Calculated properties

aqueous half-reaction [MoO2Cl(OH)(H2O)2] + H⁺ + e⁻ ⇌ [MoOCl(OH)2(H2O)2]; PBE0-D3(BJ)/SMD//B3LYP-D4 with 12 explicit outer waters (remark: the method's mean absolute error on like measurements is 0.19 V); standard reduction potential vs SHE 0.21 V
a free-standing (101) film of 8 cation layers cut from polar orthorhombic (Pca21) ZrO2, polar axis c, with 1 × (Cl⁻ added on the positive face and H⁺ added on the negative face) per 37 Å² cell; r²SCAN+rVV10 (remark: not checked against measurements); mean cation Bader charge in cation layer 7 (counted from the polarization's positive face) 2.67 e; mean cation Bader charge in cation layer 8 (counted from the polarization's positive face) 2.61 e
α-cristobalite SiO2(101) with single silanols (one OH per surface Si) at 4.9 per nm², reaction O-Si(nPr)(OMe)2* + H → O-Si(nPr)(OMe)* + MeOH (ligand's removal by a hydrogen atom; following O-H* + Si(nPr)(OMe)3 → O-Si(nPr)(OMe)2* + MeOH; the grafted Si is bonded to one O of the surface), surface supercell of 1.63 nm²; r²SCAN+rVV10; Bader charge of the reacting Si atom at the transition state 2.90 e; Bader charge of the reacting O atom at the transition state -1.29 e; Bader charge of the reacting H atom at the transition state 0.30 e
Cl on O's site in amorphous In-Ga-Zn oxide (In:Ga:Zn = 3:1:1), at an O site originally bonded to Zn at 2.07 Å, In at 2.12 Å, In at 2.16 Å, In at 2.22 Å; hybrid DFT (HSE06) (remark: a learned potential made the glass; not checked against measurements; one site in one model); reaction energy of filling the O vacancy (negative if favourable) (from ½Cl2, charge 0 when empty and +1 when filled, Fermi level at the conduction band minimum) -1.71 eV; reaction energy of filling the O vacancy (negative if favourable) (from ½Cl2, charge +2 when empty and +1 when filled, Fermi level at the conduction band minimum) -1.77 eV
an isolated pair of neutral Ar and Nb atoms, lowest electronic state found, relative to the separate atoms; scalar-relativistic PBE0 (remark: not checked against measurements); interaction energy (1.2 Å apart) 57.53 eV; interaction energy (1.3 Å apart) 39.14 eV; interaction energy (1.4 Å apart) 26.83 eV; interaction energy (1.5 Å apart) 18.47 eV; interaction energy (1.6 Å apart) 12.59 eV; interaction energy (1.8 Å apart) 5.549 eV
gas-phase dissociation InBr3(SMe2) → InBr3 + Me2S; ωB97M-V//ωB97X-D3(BJ) (remark: not checked against measurements); bond dissociation energy at 0 K 1.09 eV
the Σ9 (114)[1-10] symmetric tilt grain boundary in bcc V; r²SCAN + Landauer transport (remark: this method missed its lab check; may be that of a magnetically ordered state, which other functionals don't give; may not be converged; its magnetic state is unsure); specific resistance of one spin channel alone (spin up) 3.61 fΩ m²; specific resistance of one spin channel alone (spin down) 3.36 fΩ m²
CH3CH(CH2)NCHCNC(CH2)CH3 adsorbed on Ni-terminated δ-Ni2Si(100) (axes b < a < c); rev-vdW-DF2; shortest bond from adsorbate C to surface Ni 1.93 Å; shortest bond from adsorbate N to surface Ni 1.92 Å; shortest bond from adsorbate N to surface Si 1.85 Å; longest C-C bond length within the adsorbate 1.53 Å; longest C-N bond length within the adsorbate 1.48 Å
beta-Ga2O3 (C2/m), Fe on Ga's site, in its lowest form at each charge; hybrid DFT (HSE06) (remark: not checked against measurements); relaxation volume (charge -1, Fermi level at the valence band top) 5.2 Å³; relaxation volume (charge -1, Fermi level at the conduction band bottom) -2.2 Å³
an O vacancy holding two H in amorphous In-Ga-Zn oxide (In:Ga:Zn = 1:1:2), mean over sites; DD-PBE0 + transition-state theory with r²SCAN prefactors (remark: a learned potential made the glass; not checked against measurements; in r2SCAN it would probably ionise first at some sites); log10 of the lowest-barrier hop's rate per second (charge 0, from two H on metals to H2, at 100 °C) -3.4; log10 of the lowest-barrier hop's rate per second (charge 0, from two H on metals to H2, at 250 °C) 1.4; log10 of the lowest-barrier hop's rate per second (charge 0, from two H on metals to H2, at 400 °C) 4.1
antipolar Pbca ZrO2 co-doped with 6.25% Y and 6.25% Gd on the cation sublattice and charge-compensated by 3.12% vacancies on the O sublattice, stress-free, Zr28Y2Gd2O62 SQS supercell, one configuration; DFT-PBEsol (remark: not checked against measurements); shortest edge of the pseudocubic cell 5.091 Å; middle edge of the pseudocubic cell 5.134 Å; longest edge of the pseudocubic cell 5.226 Å
pristine Ru(0001), reaction [I]* + Hf(NMe2)4 → NMe2* + [I]Hf(NMe2)3* (Hf(NMe2)4 = tetrakis(dimethylamido)hafnium) at a full inhibitor layer of iodoethane (bound by EtI → C2H4* + I* + ½ H2; 2.5 per nm²), less one molecule per cell,, 1.57 nm² surface unit cell, gas-phase pressure of 10 Pa; transition-state theory on rev-vdW-DF2//r²SCAN+rVV10 (remark: not checked against measurements; the product can fall back, so it assumes a further step that takes 1 s; with estimated vibrations); log10 of the net rate per site in s⁻¹, ignoring competing reactions (150 °C) -13.8; log10 of the net rate per site in s⁻¹, ignoring competing reactions (250 °C) -15.0; log10 of the net rate per site in s⁻¹, ignoring competing reactions (350 °C) -15.8
the reaction CH3C(CH2)CH2* → CH3C(CH)CH2* + H* on N-terminated ε-TaN(10-11); RPBE//rev-vdW-DF2 (remark: not checked against measurements); reaction energy (each species adsorbed separately) -0.60 eV
4H-SiC (P63mc), interstitial Ta, 4H polytype, charge -1, atom: Si with 4 C at 1.87 to 2.03 Å and 1 Ta at 2.39 Å, 2.4 Å from the defect; PBEsol ΔSCF on r²SCAN geometries (remark: such values missed their lab check; the frozen core may make Si's shifts 10 to 20% too large); core-level Si 2p binding-energy shift (relative to the same site in the perfect crystal) -0.64 eV; core-level Si 2p binding-energy shift (relative to the mean over Si's sites in the perfect crystal) -0.66 eV
interstitially incorporated Cu in amorphous Ge2As3Se5, charge state q = 0, lowest-energy site per supercell, averaged over supercells; PBEsol on r²SCAN geometries (remark: not checked against measurements; a learned potential made the glass; the guest binds to a flaw of the glass in some cells; charge or spin leaves the guest in some cells); solution energy (against bulk Cu) 0.24 eV; solution energy (against a free Cu atom) -3.84 eV
the aqueous cleavage of the Si-O bond of Si(OSiH3)2(CH3)-OSiH3 (a cluster model of a low-k organosilicate) by water (helped by H2SO4), 3 further explicit waters, etchant at 1 mol/L, its parts already together, an alternative to the lowest path found, associative path; ωB97M-V/SMD//B3LYP-D4 (remark: this method missed its lab check); Gibbs energy barrier at 25 °C (largest rise from the reactants or any minimum reached first) 92.0 kJ/mol
*CH2CH → *C2H2 + *H on CoSi2(111) (Si-terminated); rev-vdW-DF2 (remark: this method missed its lab check); activation barrier from the adsorbed reactant 1.04 eV
InGaZnO4 with an amorphous structure, O atom (bonded to 2 Ga and 1 Zn; to 1 In, 2 Ga and 2 Zn without the defect; 2.43 Å from the defect) at an O vacancy (charge 0; the missing O was bonded to 1 In and 3 Ga; nearest metals Ga at 1.8 Å, Ga at 2.3 Å, Ga at 2.3 Å, In at 2.4 Å and Ga at 3.6 Å); DFT (r2SCAN) (remark: such values missed their lab check; a learned potential made the glass; it may ionize in a larger cell); quadrupole coupling C_Q of ¹⁷O 3.98 MHz; field-gradient asymmetry η 0.35
periodic (001) heterostructure of alternating SrTiO3 and SrHfO3 perovskite layers, 1 and 1 cation planes in turn, stress-free, space group Pc, pseudocubic axes a ≤ b; PBEsol on r²SCAN+rVV10 geometries (remark: not checked against measurements; its symmetry isn't settled); mean Born effective charge of Hf along a 5.76 e; mean Born effective charge of Hf along b 5.76 e; mean Born effective charge of Hf along c 6.47 e; mean Born effective charge of O along a -2.84 e; mean Born effective charge of O along b -2.84 e; mean Born effective charge of O along c -2.96 e
amorphous In-Ga-Zn-O (In:Ga:Zn = 4:2:3), O atom (bonded to 1 In and 3 Zn; 3.25 Å from the defect) at interstitial H (charge -1; as a hydroxyl; nearest metals Zn at 2.4 Å, Ga at 2.5 Å, Zn at 3.0 Å, In at 3.2 Å and Ga at 3.3 Å); HSE06 on r²SCAN geometries (remark: such values missed their lab check; a learned potential made the glass; it may ionize in a larger cell; metals trap two of the electrons, and in HSE06 such forms are almost never as stable as charge +1; includes a lasting rearrangement of the glass; the sign means little, as η is near 1); quadrupole coupling C_Q of ¹⁷O -1.78 MHz
bare NiAl(110), HfCl4 adsorbed on a full inhibitor layer of aniline (bound by aniline → C6H6N* + ½ H2; 4.3 per nm²), less one molecule per cell,, 0.92 nm² cell; transition-state theory on rev-vdW-DF2//r²SCAN+rVV10 (remark: not checked against measurements; with estimated vibrations); Arrhenius activation energy of molecular desorption (250 °C) 0.42 eV; log10 of the rate constant of molecular desorption in s⁻¹ (150 °C) 11.3; log10 of the rate constant of molecular desorption in s⁻¹ (250 °C) 12.3; log10 of the rate constant of molecular desorption in s⁻¹ (350 °C) 12.9
amorphous In-Ga-Zn-O (In:Ga:Zn = 1:1:4), In atom (bonded to 5 O; 3.80 Å from the defect) at interstitial H (charge +1; as a hydroxyl; nearest metals Zn at 2.3 Å, Zn at 2.5 Å, Zn at 2.5 Å, In at 2.6 Å and Ga at 2.7 Å); DFT (r2SCAN) (remark: not checked against measurements; a learned potential made the glass; without the cell's charged background, about 0.2 eV higher per unit of positive charge; with the core hole its sign may differ); initial-state In 1s binding-energy shift (relative to its element's mean in the defect-free film) -0.36 eV; initial-state In 1s binding-energy shift (relative to the same atom without the defect) 0.01 eV
Si-I, Zn at a substitutional site neighboring Sn at a substitutional site, charge -1, spin 1/2, about C3v symmetry, nucleus: Si with 4 Si at 2.35 to 2.36 Å, 5.89 Å from the atom with the most spin, mean of 3 alike; r²SCAN on HSE06 geometries; net spin on the atom (in its Voronoi cell) 0.031 electrons
aqueous [MoO2(C4H4O6)(OH)(H2O)]⁻ ion, distorted octahedral, singlet, ligand bound by 1 alcohol O and 1 carboxyl O, protonated at alcohol O and carboxyl O; ligand, in any protonation state: L-tartrate; ωB97M-V/SMD//B3LYP-D4 with no outer waters; HOMO energy -9.839 eV; LUMO energy (may be a diffuse state) 0.318 eV; continuum solvation energy -270.2 kJ/mol; dipole moment (about the center of mass) 7.56 D
pristine W(110), butanal adsorbed, 1.13 nm² surface unit cell, gas-phase pressure of 10 Pa; transition-state theory on r²SCAN+rVV10; log10 of the equilibrium fractional coverage by the intact molecule, ignoring reactions (250 °C) 0.0
N substituting for one Co atom at a depth of 0.9 Å in Co/Si-terminated CoSi(100), nitrogen relaxes away from the ideal site; BEEF-vdW on rescaled rev-vdW-DF2 geometries (remark: the same calculation in rev-vdW-DF2 missed its lab check on pure metals; the clean slab may be magnetic; metastable, as the impurity lies over 1 eV lower away from the site); substitution energy (N taken from gaseous NH3 minus 3/2 H2, Co returned to ferromagnetic solid Co) 3.09 eV
SiH2(ads) on Ni(111); rev-vdW-DF2; shortest bond from adsorbate Si to surface Ni 2.19 Å; shortest bond from adsorbate H to surface Ni 1.55 Å; longest Si-H bond length within the adsorbate 1.77 Å
N(Al)3 dangling-bond defect near the Al0.25Ga0.75N(0001)/Al2O3 interface, 1.1 Å into the Al0.25Ga0.75N from interface 2, the N face, (000-1), of Al0.25Ga0.75N against Al2O3, total charge 0, reaction: N• + H2 → N-H + H; hybrid DFT (HSE06) (remark: one path at one site in one model; the start was held apart, and is no minimum; the H2 is bound to the site; the released atom ends up bonded, not free; not checked against measurements); reaction energy (final less initial state) -0.75 eV
gaseous Sn(NMe2)4, name: tetrakis(dimethylamido)tin (TDMASn); ωB97X-D3(BJ); Hirshfeld charge on the Sn atom 0.66 e; Hirshfeld charge on each dimethylamido ligand -0.16 e
F on O's site in amorphous In-Zn oxide (In:Zn = 1:2), at an O site originally bonded to Zn at 2.02 Å, In at 2.09 Å, In at 2.13 Å, Zn at 2.22 Å; DFT (r2SCAN) (remark: a learned potential made the glass; not checked against measurements; one site in one model; may include the glass's own relaxation; the ion has left its site, so it's more like an interstitial near a neutral vacancy; in a larger cell the conduction band may take its electrons); transition level below conduction band (+1/-1) -0.44 eV
gas-phase dissociative electron attachment e⁻ + AlH2(OSiMe3) → AlH2⁻ + OSiMe3; r²SCAN-D4//ωB97X-D3(BJ) (remark: not checked against measurements); thermochemical threshold energy at 0 K 4.58 eV
pristine Pt(111), one impact of a neutral 6.8 eV Xe atom, incident axis tilted 30° from the surface normal, two top-layer Pt atoms 1.73 and 1.21 Å off axis, slab T = 0 K, depth from the top host atom (+ below, − above); r²SCAN molecular dynamics (remark: one trajectory, not a mean); distance from the projectile to its nearest atom (at 119.4 fs) 2.22 Å; distance from the projectile to its nearest atom (at 161.4 fs) 2.81 Å; distance from the projectile to its nearest atom (at 197.4 fs) 2.98 Å; distance from the projectile to its nearest atom (at 233.4 fs) 3.27 Å; distance from the projectile to its nearest atom (at 305.4 fs) 4.14 Å; distance from the projectile to its nearest atom (at 341.4 fs) 4.67 Å